gas-phase ligand exchange TiH(N(CH3)2)2Cl + SiH4 → TiH2(N(CH3)2)2 + SiH3Cl; r2SCAN-D4//ωB97X-D3(BJ) (remark: not checked against measurements; a lower saddle may exist; one step's saddle wasn't found in DFT); relative enthalpy ΔH of the singlet TS in step 1 of 2 at 298 K (separated reactants as zero): 110.9 kJ/mol
aqueous oxidation of the Si-H bond of SiH(NH2)2-H (a cluster model of hydrogen-rich nitride or polysilazane) by peracetic acid, multistep oxidation in 1 M etchant with 3 extra explicit solvent waters; ωB97M-V/C-PCM//B3LYP-D4 (remark: this method missed its lab check); G_rel of the reactant complex (RC) at 25 °C, with the infinitely separated reactants set to zero: 36.9 kJ/mol; ΔG of the adduct intermediate with respect to the separate reactants at 25 °C: -14.7 kJ/mol; ΔG‡ of TS2 measured from the separated reactants at 25 °C (H–O formation with Si–H and O–O scission): 42.8 kJ/mol; ΔGPC relative to isolated reactants (T = 25 °C): -493.8 kJ/mol
β-Ga2O3, C–Zn defect pair (C_O–Zn_Ga), lowest-energy configuration for each charge state; HSE (remark: the supercell may bias an open shell's anisotropy; not checked against measurements); strain derivative of the formation energy in charge state 0 under tensile biaxial strain in the (001) plane: -217 meV/%; formation energy change per unit tensile strain under [100] uniaxial stress, defect charge 0: -114 meV/%
initially bare tetragonal SrTiO3(001), SrO-ended, after adsorbing 2.5 HCl per nm², 1.21 nm² cell; r2SCAN+rVV10; Bader charge state (average net charge) of newly added H attached to 1 O: 0.58 e; d(H-O), mean for added H bonded to 1 O: 0.982 Å
SeZn, Ge-on-Zn substitution, q = +2, n_def = 1 × 10²⁰ cm⁻³, no scattering by free carriers; PBEsol (partly with r2SCAN force constants) + T-matrix and Boltzmann transport (remark: the same calculation in r2SCAN missed its lab check on dopants that give free carriers; the defect's scattering is probably a little low; the change in the bonds probably reaches beyond the atoms calculated); κL (300 K, defect IFC perturbation only): 15.3 W/mK
Ba-site co-substituted BaTiO3 perovskite (1 Bi + 1 Na, 8-f.u. cell), minimum-energy configuration among those sampled, fully optimized, P4mm symmetry, a ≤ b ≤ c in pseudocubic notation; DFT-LDA (remark: the same calculation in r2SCAN+rVV10 missed its lab check; functionals give different space groups; the cell is polar, so this may be a frozen ferroelectric's response); soft-mode frequency along the a axis: 50 1/cm; soft-mode frequency along the b axis: 50 1/cm; soft-mode frequency along the c axis: 176 1/cm; relative contribution of the soft mode to the lattice dielectric constant along a: 0.67; soft-mode share of the b-axis lattice permittivity: 0.67; soft-mode fraction of the ionic dielectric constant along c: 0.24
Ge4SeS3 in P-1, Hf on Ge's site, an ordered alloy, on the 2i site with 3 S neighbours at a mean 2.44 Å; HSE; minimum Hf–S interatomic distance in charge state +2: 2.52 Å; Δr(Hf) from the lattice site, q = +2: 0.41 Å; minimum Hf–S interatomic distance in charge state +1: 2.56 Å; Δr(Hf) from the lattice site, q = +1: 0.41 Å; minimum Hf–S interatomic distance in charge state 0: 2.49 Å; Δr(Hf) from the lattice site, q = 0: 0.45 Å
amorphous In-Ga-Zn oxide (In:Ga:Zn = 3:1:1), O atom (bonded to 2 In, 1 Ga and 1 Zn; 2.56 Å from the defect) at an O vacancy holding one H (charge +1; as H on metal; the missing O was bonded to 2 In and 1 Ga; nearest metals Ga at 1.8 Å, In at 2.1 Å, In at 2.6 Å, In at 3.2 Å and In at 3.7 Å); HSE06 on r2SCAN geometries (remark: such values missed their lab check; a learned potential made the glass); nuclear quadrupole coupling constant C_Q of ¹⁷O: 2.48 MHz
initial complex formed between Rh(NH2)F5 and NH3 in the gas phase before protolytic cleavage to Rh(NH2)2F4 and HF, doublet spin state; ωB97X-D3(BJ) (remark: spin-contaminated); r(Rh–F) of the scissile bond: 1.91 Å; Rh-F Mayer bond order (bond broken by the reaction): 0.66; r(H–N) of the scissile bond: 1.02 Å; H-N Mayer bond order (bond broken by the reaction): 0.93; rhodium–nitrogen distance for the bond that the reaction forms: 3.10 Å; MBO of the Rh–N bond that forms in the reaction: 0.03
Cl interstitial in amorphous In-Ga-Zn-O (In:Ga:Zn = 1:1:4), where at charge -1 it settles as chloride, Cl forming 2.32 Å and 2.67 Å bonds to Zn, Fermi level at the bottom of the conduction band, ½Cl2 as the reference state; HSE06 (relaxed in HSE06) (remark: a learned potential made the glass; not checked against measurements; one site in one model); E^f (q = -1): -1.40 eV
aqueous-phase deprotonation step [NbO(C2H3O2)(OH)2(H2O)2] → [NbO(C2H3O2)(OH)3(H2O)]⁻ + H⁺, ligand, in any protonation state: acetate; PBE0-D3(BJ)/SMD//B3LYP-D4 with no outer waters and a literature proton hydration energy (remark: the same calculation in ωB97M-V/SMD missed its lab check; the method's mean absolute error on like measurements is 4.1 log units); acid ionization constant (pK_a) at 25 °C: 5.6
HfSiO4 glass, reaction Si-O + CH3OH → Si-OCH3 + H-O of one molecule with one Si-O bond, attack on Si in one SiO4 unit, breaking a representative 1.63 Å bond to the O that bridges 1 Si and 1 Hf at 137°; r2SCAN on r2SCAN+rVV10 geometries (remark: barely checked against measurements; a learned potential made the glass; other bonds change too; probably about 0.2 eV too low, to judge by coupled cluster on molecules; the search is unsure in glasses with a metal; the highest of 2 saddles; the attacked bond doesn't fully break; a higher saddle may lie on the way); transition-state energy relative to the gas-phase molecule and pristine glass: 2.47 eV
monoclinic (P21/c) Hf0.5Zr0.5O2 with N on 3.12% of the anion sites and compensating vacancies on 1.56% of the O sites, clamped to the polar phase's (111) plane at +2% biaxial strain, in its own lowest orientation, one quasi-random Hf16Zr16O61N2 cell; r²SCAN (remark: not checked against measurements); short lattice constant of the pseudocubic cell: 4.977 Å; intermediate pseudocubic lattice parameter: 5.143 Å; max(apc, bpc, cpc): 5.332 Å
orthorhombic GeSe, Nb-on-Ge substitution, chemical potentials referenced to the elemental phases; r2SCAN+rVV10 with HSE06 band edges (remark: not checked against measurements); ΔHf (EF = E_VBM + Eg/2): 0.20 eV; energetically most favorable charge state, Fermi level halfway between VBM and CBM: 0.00 e
rock salt Al0.75Sc0.25N with Mg on 2.08% of the cation sites and Hf on 2.08% of the cation sites, stress-free, one quasi-random Al34Sc12HfMgN48 cell; DFT-LDA (remark: not checked against measurements); cell parameter a: 4.156 Å
conversion of HCl and Ti(OH)(OSiH3)3 to SiH3(OH) and TiCl(OH)(OSiH3)2 in an aqueous medium, in pure water, 1 M undissociated molecules, continuum solvation only; ωB97M-V/SMD//B3LYP-D4 (remark: checked against only a few measurements); reaction Gibbs energy ΔrG at 25 °C: -17.9 kJ/mol; electronic energy difference ΔEel (products minus reactants): -21.8 kJ/mol